r²SCAN predicts that TaLa2SrO6 (R-3) has a computed band gap of 0.00 eV. LDA gives InGa3N3Sb (Cm) (on the lattice of InAl3N3Sb) a density of states within about 0.2 eV of the Fermi level of 0.373 states/eV per atom. HSE predicts that Ru4TaNb3 (P4/mmm) has a volume of 15.7 Å³/atom. PET-OMat-S (machine-learned potential) gives BiIn2NiPd (P3m1) (remark: without LO-TO splitting) a top optical phonon of 157 cm-1. r²SCAN predicts that SnMg2GeO6 (C2/m) has a volume of 10.0 Å³/atom. HISS predicts that C18H12N2O2 (C2) (at 2 GPa) has a computed smallest direct gap of 3.874 eV. r²SCAN gives Hf2MgO5 (Cmcm) an energy of formation of -3.67 eV/atom. MACE-MPA-0 (machine-learned potential) gives Ba2MgSeO6 (Fm-3m) a lowest optical phonon at the zone centre (negative if imaginary) of 127.5 cm⁻¹. SevenNet-l3i5 (machine-learned potential) gives Al5NAs2Sb2 (Cm) (at 1 GPa) a volume of 23.1 Å³/atom. HSE predicts that Ga5InAg (P4/mmm) (+2.4% (110) biaxial strain, out-of-plane dimension fixed) has a computed band gap of 0.00 eV. PBEsol0 predicts that CSi5 (R32) (+0.5% (0001) biaxial strain) has a computed band gap of 1.45 eV. HISS gives C2Cl4N3P (Cmcm) (+1.5% biaxial strain in the (010) plane, other dimensions held) a computed smallest direct gap of 5.516 eV.